* isolated W adatom on Cu(111) with 25% Ru in the top layer: transition-state theory on RPBE (remark: not checked against measurements; the adatom is metastable, as it's lower once it enters or rearranges the surface; the slab's magnetism may be an artefact; the added element's arrangement is assumed; the prefactor is assumed, and may be tenfold off) site-to-site jump frequency per path along the easiest direction at 25 °C 1600 s⁻¹, site-to-site jump frequency per path along the easiest direction at 100 °C 170000 s⁻¹, site-to-site jump frequency per path along the easiest direction at 250 °C 3.8e+07 s⁻¹, site-to-site jump frequency per path along the easiest direction at 400 °C 8e+08 s⁻¹